Crystal	Symmetry	Case	Method	Remark	Result
Sn$_3$F$_8$	P2$_1$/c	Cl$_{F}$, site 4e at 0.31 0.04 0.14, in the growth that favours it most	r2SCAN+rVV10 with HSE06 band edges	further charges may be stable	formation energy with Fermi level at valence band top (charge +2) -1.57 eV; formation energy with Fermi level at valence band top (charge +1) -0.88 eV
BaSiAs2	I-42d	-	r2SCAN+rVV10	-	rms displacement along one axis at 298 K (Ba) 0.110 Å; rms displacement along one axis at 298 K (Si) 0.091 Å; rms displacement along one axis at 298 K (As) 0.102 Å
AuRh$_2$Pu	P4/mmm	Au-197 Mossbauer data	r²SCAN	-	quadrupole splitting (Au) -1.80 mm/s; field gradient Vzz (Au) -17.0 ×10²¹ V/m²; field gradient's asymmetry (Au) 0.00
Ba2Ag4Sn3Bi	P-4m2	-	r²SCAN	-	universal anisotropy index 0.18
SnAuCu$_2$	Ama2	Au-197 Mossbauer data	r²SCAN	-	quadrupole splitting (Au) 0.79 mm/s; field gradient Vzz (Au) 7.34 ×10²¹ V/m²; field gradient's asymmetry (Au) 0.33
GaIrCoTi	F$\bar{4}$3m	-	r2SCAN with spin–orbit coupling	-	magnetic anisotropy constant 0.32 MJ/m³; magnetic anisotropy energy 0.11 meV per magnetic atom
CuPt$_2$Rh	R$\bar{3}$m	-	r²SCAN	-	field gradient Vzz (Pt) -1.44 ×10²¹ V/m²; field gradient's asymmetry (Pt) 0.00
AlGaMgTe$_3$Se	P1	-	r2SCAN+rVV10	-	rms displacement along one axis at 298 K (Mg) 0.130 Å; rms displacement along one axis at 298 K (Ga) 0.114 Å; rms displacement along one axis at 298 K (Al) 0.117 Å; rms displacement along one axis at 298 K (Te) 0.115 Å; rms displacement along one axis at 298 K (Se) 0.116 Å
FeHfGe	P4/nmm	-	r2SCAN with spin–orbit coupling	-	orbital moments (spins along c, Hf) 0.002 μB; orbital moments (spins along [110], Hf) -0.029 μB; orbital moments (spins along [110], Fe) 0.098 μB; orbital moments (spins along [110], Ge) 0.000 μB
Ir$_3$LaP	I4mm	-	r²SCAN	-	field gradient Vzz (La) 2.06 ×10²¹ V/m²; quadrupole coupling size (La) 10.3 MHz; highest NQR line (La) 2.20 MHz
Cr$_2$BiAgO$_8$	I$\bar{4}$	Sn$_{Bi}$, in equilibrium with the phases into which the crystal would decompose	r2SCAN with HSE06 band edges	further charges may be stable; By its imaginary polar vibration the perfect crystal would distort at 0 K, and these numbers are for the undistorted form	formation energy with Fermi level at valence band top (charge +1) 0.32 eV
NbLaCa$_2$O$_6$	R3	F$_{O}$, site 9b at 0.07 0.67 0.28	r2SCAN with HSE06 band edges	further charges may be stable	transition level below conduction band (+1/0) 0.89 eV